At the rev-vdW-DF2 level, Lu$_2$AuAlSe$_5$ [P3m1, trigonal] shows a density of 7.529 g/cc, a ⟨d$_{NN}$⟩ of 2.687 angstrom, a cell length a of 3.964 angstrom, a c of 15.71 angstrom and an average nearest-neighbor distance at the 6-coordinate Lu site of 2.816 angstrom.
At the DFT-PBEsol level, CsRbTiBr$_3$I$_3$ [C2, monoclinic] shows a density of 4.479 g/cc, a ⟨d$_{NN}$⟩ of 2.869 angstrom, a cell length a of 10.75 angstrom, a b of 11.10 angstrom, a c of 7.669 angstrom and a β (conventional cell) of 134.1 degrees.
According to DFT-PBEsol, Ga$_2$AlP$_3$ [I-4m2, tetragonal] has a density of 3.548 g/cc, a ⟨d$_{NN}$⟩ of 2.359 angstrom, a cell length a of 3.857 angstrom, a c of 16.32 angstrom and an average nearest-neighbor distance at the 4-coordinate P site of 2.360 angstrom.
According to DFT-PBEsol, zirconium(IV) silicate [P2, monoclinic] has a density of 3.238 g/cc, a ⟨d$_{NN}$⟩ of 1.717 angstrom, a cell length a of 5.881 angstrom, a b of 5.593 angstrom, a c of 8.730 angstrom and a β (conventional cell) of 100.9 degrees. In the lab, ZrSiO4 (phase not stated) shows a density of 4.56 g/cm³.
At the DFT-PBEsol level, zincblende zinc telluride (+1.6% isotropic strain within the (001) plane) shows a density of 5.659 g/cc, a ⟨d$_{NN}$⟩ of 2.640 angstrom, a shortest bond length from Te to its first coordination sphere of 2.640 angstrom, a largest Te–ligand distance in the first coordination shell of 2.640 angstrom and an ε$_{zz}$ (z normal to the (001) plane) of -1.821 %. In experiments on unstrained ZnTe (F-43m), the density is 5.51 g/cm³ (300 K).
At the PBE+D3(BJ) level, platinum diarsenide [P-3m1, trigonal] (initialized in the P31m phase) shows a density of 10.58 g/cc, a ⟨d$_{NN}$⟩ of 2.531 angstrom, a cell length a of 3.573 angstrom, a c of 4.898 angstrom and a min. NN distance for Pt of 2.531 angstrom. When PtAs2 (sperrylite, Pa-3) is measured, the density is 10.6 g/cm³ (printed as specific gravity).
At the DFT-PBEsol level, BaSnS$_3$ [P6$_3$/mmc, hexagonal] shows a density of 4.652 g/cc, a ⟨d$_{NN}$⟩ of 2.718 angstrom, a cell length a of 6.825 angstrom, a c of 6.234 angstrom and an average nearest-neighbor distance at the 6-coordinate Sn site of 2.545 angstrom. In the lab, BaSnS3 (monoclinic) shows a density of 4.14 g/cm³ (experimental).
According to DFT-PBE, ScTiCN [R3m, rhombohedral] has a density of 4.528 g/cc, a ⟨d$_{NN}$⟩ of 2.181 angstrom, a cell length a of 3.124 angstrom, a c of 15.47 angstrom and an average nearest-neighbor distance at the 6-coordinate Sc site of 2.268 angstrom.